Calculated properties

compound & functional & field at which holes ionise 10⁴ times per cm [MV/cm] \\
\hline
InP film of thickness 1.3 µm and doping density 1.5 × 10^16 cm^-3 & PBE bands matched to HSE06, with golden-rule ionisation and PBE phonon scattering in an energy-diffusion equation & 0.392 \\